crystal; case; theory; remark; result
CH3 adsorbed on the Ir(111) surface precovered with 7.8 × 10^14 Cl atoms/cm²; surface cell area 1.03 nm²; r2SCAN+rVV10//rev-vdW-DF2; "the same calculation in rev-vdW-DF2 missed its lab check on clean surfaces; the layer rearranges into a higher form than its reference, and a lower one may exist; the search may have missed a lower arrangement of the layer"; "energy of adsorption (negative = exothermic) -1.65 eV; E_ads − E_ads(clean surface), positive if weaker 0.51 eV"
N2 adsorbed on Ru(0001) already carrying 9.8 CO adsorbates per square nanometre; surface cell area 1.02 nm²; RPBE//rev-vdW-DF2; the same calculation in rev-vdW-DF2 missed its lab check on clean surfaces; "energy of adsorption (negative = exothermic) 0.17 eV; E_ads − E_ads(clean surface), positive if weaker 0.48 eV"
O2 adsorbed on Al/Cu-terminated η2-CuAl(001) (axes b < c < a); -; optB88-vdW//rev-vdW-DF2; "the same calculation in rev-vdW-DF2 missed its lab check; some starts fell apart, so it may be short-lived"; "energy of adsorption (negative = exothermic) -3.67 eV; energy of formation from H2O(g) and H2(g) 1.10 eV"
Ti(NMe2)4 adsorbed on bare Si0.5Ge0.5(100), with buckled dimers (p(2×2)); adsorbed as the whole molecule, 0.82 per square nanometre; r2SCAN+rVV10; "this method missed its lab check; partly dissociated, with a bond stretched by over 18%; one random arrangement of the alloy"; adsorption energy, defined as E(adsorbate/surface) − E(surface) − E(free adsorbate) -3.37 eV
octafluorocyclobutane adsorbed on bare GaN(10-10); adsorbed as the whole molecule, 1.01 per square nanometre; ωB97M-V//r2SCAN+rVV10; not checked against measurements; adsorption energy, defined as E(adsorbate/surface) − E(surface) − E(free adsorbate) -0.58 eV
AlH3(N(CH3)3) adsorbed on Al-terminated RuAl(100) precovered with 2.5 (EtCp) per nm²; surface cell area 1.61 nm²; rev-vdW-DF2; "this method missed its lab check on clean surfaces; the layer rearranges into a higher form than its reference, and a lower one may exist; the search may have missed a lower arrangement of the layer"; energy of adsorption (negative = exothermic) -1.45 eV
SiH3Cl adsorbed on Si-terminated PtSi(011) (axes b < a < c) precovered with 17.7 Pt per nm²; 1.58 nm² cell; r2SCAN+rVV10//rev-vdW-DF2; "the same calculation in rev-vdW-DF2 missed its lab check on clean surfaces; an adsorbed state may be short-lived; it may split as it lands"; energy of adsorption (negative = exothermic) -0.68 eV
HI on Al-terminated γ-TiAl(110) with 7.3 I nm⁻² preadsorbed; surface cell area 1.37 nm²; optB88-vdW//rev-vdW-DF2; "the same calculation in rev-vdW-DF2 missed its lab check on clean surfaces; the surface itself rearranges; the layer rearranges into a lower form than its reference; the layer has a lower arrangement that the search missed; the search may have missed a lower arrangement of the layer; may include a further rebuilding of the surface"; "energy of adsorption (negative = exothermic) -0.38 eV; E_ads − E_ads(clean surface), positive if weaker -0.05 eV"
CoCp(CO)2 adsorbed on hydroxylated β-Ga2O3(010), with 5.8 terminal OH and 5.8 bridging OH per nm²; coverage 0.73 per nm², intact; RPBE-D3//r2SCAN+rVV10; not checked against measurements; adsorption energy, defined as E(adsorbate/surface) − E(surface) − E(free adsorbate) -0.68 eV
aminobenzene adsorbed on the pristine InAs(110) surface; adsorbed as the whole molecule, 0.64 per square nanometre; rev-vdW-DF2//r2SCAN+rVV10; the same calculation in r2SCAN+rVV10 missed its lab check; adsorption energy, defined as E(adsorbate/surface) − E(surface) − E(free adsorbate) -1.01 eV
H2 adsorbed on Si-terminated NiSi2(111) precovered with 7.8 H per nm²; surface cell area 1.15 nm²; RPBE//rev-vdW-DF2; the same calculation in rev-vdW-DF2 missed its lab check on clean surfaces; "energy of adsorption (negative = exothermic) 0.01 eV; E_ads − E_ads(clean surface), positive if weaker -0.01 eV"
Rh(acac)(cod) adsorbed on Rh(211) precovered with 5.6 CH3 per nm²; 1.78 nm² cell, acac: acetylacetonate, cod: 1,5-cyclooctadiene; rev-vdW-DF2; this method missed its lab check on clean surfaces; "energy of adsorption (negative = exothermic) -0.97 eV; E_ads − E_ads(clean surface), positive if weaker 2.54 eV"
MoO2Cl2/TaC(100) adsorption system with a bare substrate; adsorbed as the whole molecule, 0.78 per square nanometre; rev-vdW-DF2; the same calculation in r2SCAN+rVV10 missed its lab check; adsorption energy, defined as E(adsorbate/surface) − E(surface) − E(free adsorbate) -4.91 eV
atomic Br adsorbed on Si-terminated NbSi2(10-12) precovered with 6.5 Br per nm²; surface cell area 1.53 nm²; r2SCAN+rVV10//rev-vdW-DF2; "the same calculation in rev-vdW-DF2 missed its lab check on clean surfaces; the surface itself rearranges"; "energy of adsorption (negative = exothermic) -2.42 eV; E_ads − E_ads(clean surface), positive if weaker 0.95 eV"
CH3 adsorbed on Si-terminated C54-TiSi2(111) precovered with 3.9 (Cp) per nm²; surface cell area 1.82 nm²; r2SCAN+rVV10//rev-vdW-DF2; "the same calculation in rev-vdW-DF2 missed its lab check on clean surfaces; the layer has a lower arrangement that the search missed"; energy of adsorption (negative = exothermic) -1.89 eV
Al(CH3CH(CH2)CH3)3 adsorbed on Al/Cu-terminated θ-CuAl2(101); -; rev-vdW-DF2; "this method missed its lab check; some starts fell apart, so it may be short-lived"; "energy of adsorption (negative = exothermic) -1.13 eV; reaction energy of formation from solid aluminum, gaseous CH4 and gaseous H2 6.67 eV"
MoF6 on wurtzite ZnO(0001) hydroxylated with 5.6 bridging OH per square nanometre; adsorbed as the whole molecule, 0.92 per square nanometre; RPBE-D3//r2SCAN+rVV10; "not checked against measurements; partly dissociated, with a bond stretched by over 18%; the slab has an unscreened polarization field; a bond of the surface opens"; adsorption energy, defined as E(adsorbate/surface) − E(surface) − E(free adsorbate) -2.69 eV
Al(CH3)3 on the Al/Sc-terminated (111) surface of Al3Sc at an initial Br coverage of 7.7 atoms nm⁻²; surface cell area 1.16 nm²; optB88-vdW//rev-vdW-DF2; the same calculation in rev-vdW-DF2 missed its lab check on clean surfaces; energy of adsorption (negative = exothermic) -0.61 eV
Hf(NEtMe)4 adsorbed on bare Pd(111); adsorbed as the whole molecule, 0.61 per square nanometre; r2SCAN+rVV10; this method missed its lab check; adsorption energy, defined as E(adsorbate/surface) − E(surface) − E(free adsorbate) -3.73 eV
SiH3(NMe2) adsorbed on bare 4H-SiC(11-20); adsorbed as the whole molecule, 0.93 per square nanometre; r2SCAN+rVV10; "this method missed its lab check; at best metastable, as a reacted form is lower in r2SCAN+rVV10"; adsorption energy, defined as E(adsorbate/surface) − E(surface) − E(free adsorbate) -1.76 eV
H2 adsorbed on the clean Cu(100) surface; adsorbed as the whole molecule, 0.99 per square nanometre; RPBE; the same calculation in r2SCAN+rVV10 missed its lab check; adsorption energy, defined as E(adsorbate/surface) − E(surface) − E(free adsorbate) -0.01 eV
CO-adsorbed slab of hydroxylated tetragonal SrTiO3(001), SrO-ended, with 3.3/nm² OH bridging pairs of Sr and 3.3/nm² lattice OH; adsorbed as the whole molecule, 0.83 per square nanometre; r2SCAN+rVV10; "not checked against measurements; the real surface's reconstruction is left out; the surface is metastable, as it has a lower form; a bond of the surface opens"; adsorption energy, defined as E(adsorbate/surface) − E(surface) − E(free adsorbate) -0.35 eV
MoO2(acac)2 adsorbed on Mo(110) precovered with 1.7 acac per nm²; 1.75 nm² cell, acac: acetylacetonate; r2SCAN+rVV10//rev-vdW-DF2; "the same calculation in rev-vdW-DF2 missed its lab check on clean surfaces; the search may have missed a lower arrangement of the layer"; energy of adsorption (negative = exothermic) -6.17 eV
Me2NH/GaSb(110) (clean surface); adsorbed as the whole molecule, 0.63 per square nanometre; ωB97M-V//r2SCAN+rVV10; the same calculation in r2SCAN+rVV10 missed its lab check; adsorption energy, defined as E(adsorbate/surface) − E(surface) − E(free adsorbate) -1.48 eV